First-principles data

Calculations on P63/mmc MoTe2(0001) with a Fm-3m Rb2O(111) overlayer with r2SCAN+rVV10 with HSE06 band edges yield a valence band offset Ev(Rb2O) − Ev(MoTe2) of 0.275 eV and a conduction band offset Ec(Rb2O) − Ec(MoTe2) of 1.81 eV.